Computed values

According to SOGGA, neutral Cu on the Se site in Sr$_{2}$Cu$_{2}$SSeF$_{2}$ in P4mm (cell size N$_{atoms}$ = 32) (remark: doubtful) has a total spin magnetic moment of the cell of 1 μB.
At the SOGGA level, a neutral missing Li atom (site 2 of 2) in Li$_{2}$TlAlSe$_{4}$ in I$\bar{4}$ (cell size N$_{atoms}$ = 32) shows a total spin magnetic moment of the cell of 0.999 μB and a max. atomic spin moment m$_{s}$ of 0.126 μB.
According to PBEsol, Si-site Cd in ilmenite-type zinc metasilicate in R$\bar{3}$ (site fraction 1/14) has a total spin magnetic moment of the cell of 2 μB and a max. atomic spin moment m$_{s}$ of 0.219 μB.
At the HSEsol level, a neutral missing O atom in Ir$_{2}$InO$_{6}$ in P$\bar{3}$1m (cell size N$_{atoms}$ = 27) shows a total spin magnetic moment of the cell of 3 μB and a max. atomic spin moment m$_{s}$ of 0.475 μB.
At the rVV10 level, a neutral Pt vacancy (site 1 of 2) in MoVPt2Se8 in P2 (24-atom cell) shows a total spin magnetic moment of the cell of 0.000 μB and a max. atomic spin moment m$_{s}$ of 0.000 μB.
At the HLE17 level, Te-site Lu in beta-tellurium trioxide (Lu doping level: 12.5%) shows a total spin magnetic moment of the cell of 3 μB and a max. atomic spin moment m$_{s}$ of 0.326 μB.
At the r2SCAN+D3(BJ) level, Sr-site Sc in SrCu$_{2}$B$_{2}$O$_{6}$ in I4/mcm (site fraction 1/4) (remark: not the ground state) shows a total spin magnetic moment of the cell of 7 μB and a max. atomic spin moment m$_{s}$ of 0.660 μB.
According to r2SCAN+rVV10, Sn-site P in strontium orthostannate in P4$_{2}$/ncm (site fraction 1/4) (remark: doubtful) has a total spin magnetic moment of the cell of 0.375 μB and a max. atomic spin moment m$_{s}$ of 0.076 μB.
At the r2SCAN level, neutral Cu on the Sn site in a sheet of Cu$_{2}$SnBr$_{6}$ (cell size N$_{atoms}$ = 36) shows a total spin magnetic moment of the cell of 1 μB and a max. atomic spin moment m$_{s}$ of 0.525 μB.
At the r2SCAN level, Mn replacing Mo (Mn_{Mo}) in hexagonal RbMo3S3 in P63/m, no. 176 (8.33% Mn) (remark: doubtful: the moment doesn't fit the electron count, so bands are partly filled on this k-mesh) shows a total spin magnetic moment of the cell of 1.667 μB and a max. atomic spin moment m$_{s}$ of 2.584 μB.
According to PBEsol, O-site S in Ba$_{2}$OsBiO$_{6}$ in R$\bar{3}$ (site fraction 1/18) (remark: not the ground state; doubtful: two programs disagree under PBEsol) has a total spin magnetic moment of the cell of 9 μB.
At the PBEsol level, N substituting for O (next to 1 W) in Ba2WMoO8 in I-4 (1 in 16) shows a total spin magnetic moment of the cell of 1 μB and a max. atomic spin moment m$_{s}$ of 0.548 μB.
According to vdW-DF2, Mo-site W in CsVMo$_{2}$O$_{8}$ in P$\bar{3}$ (site fraction 1/6) has a total spin magnetic moment of the cell of 6 μB and a max. atomic spin moment m$_{s}$ of 1.624 μB.
According to WC, W-site Rh in scheelite calcium tungstate (Rh doping level: 12.5%) has a total spin magnetic moment of the cell of 1 μB and a max. atomic spin moment m$_{s}$ of 0.386 μB.
At the r2SCAN+rVV10 level, F-site O (site 1 of 3) in a sheet of In$_{3}$SeF$_{7}$ (site fraction 1/21) shows a total spin magnetic moment of the cell of 1 μB and a max. atomic spin moment m$_{s}$ of 0.195 μB.
At the r2SCAN level, O-site Cl in TlSbO$_{3}$ in R$\bar{3}$ (site fraction 1/18) shows a total spin magnetic moment of the cell of 1 μB and a max. atomic spin moment m$_{s}$ of 0.158 μB.
According to PBEsol, O-site N (site 2 of 3) in KLaTi$_{2}$O$_{6}$ in Imm2 (site fraction 1/24) has a total spin magnetic moment of the cell of 1 μB and a max. atomic spin moment m$_{s}$ of 0.587 μB.
According to PBEsol, a neutral missing Zn atom in Mg$_{2}$Cd$_{2}$ZnTe$_{5}$ in I$\bar{4}$m2 (cell size N$_{atoms}$ = 50) (remark: doubtful) has a total spin magnetic moment of the cell of 0.461 μB and a max. atomic spin moment m$_{s}$ of 0.047 μB.
According to HSE12s, Mn-site Mo in MnAgIn$_{2}$Te$_{4}$ in I$\bar{4}$2m (site fraction 1/4) has a total spin magnetic moment of the cell of 17.76 μB and a max. atomic spin moment m$_{s}$ of 4.669 μB.
At the r2SCAN+D3(BJ) level, In-site Cd in beta-indium monoselenide (site fraction 1/16) (remark: doubtful: the moment doesn't fit the electron count, so bands are partly filled on this k-mesh) shows a total spin magnetic moment of the cell of 0.556 μB and a max. atomic spin moment m$_{s}$ of 0.040 μB.
According to PBEsol+SOC, Ru-site Au (site 1 of 2) in PtRu$_{2}$NiGe$_{4}$ in Pm (Au doping level: 12.5%) (remark: doubtful: the moment doesn't fit the electron count, so bands are partly filled on this k-mesh) has a total spin magnetic moment of the cell of 0.849 μB, a max. atomic spin moment m$_{s}$ of 0.225 μB and a largest orbital moment magnitude on any atom of 0.002 μB.
At the HSE06 level, neutral In on the As site (site 2 of 4) in In$_{2}$AlPAs$_{2}$ in P3m1 (cell size N$_{atoms}$ = 48) (remark: doubtful) shows a total spin magnetic moment of the cell of 0.500 μB and a max. atomic spin moment m$_{s}$ of 0.104 μB.
According to PBEsol, Sn-site Al in Sr$_{4}$HgSn$_{2}$ in R$\bar{3}$m (site fraction 1/8) (remark: doubtful) has a total spin magnetic moment of the cell of 0.451 μB and a max. atomic spin moment m$_{s}$ of 0.096 μB.
According to LDA, C-site Sb in 3R β-CuCNS in R3m (site fraction 1/8) has a total spin magnetic moment of the cell of 0.914 μB and a max. atomic spin moment m$_{s}$ of 0.179 μB.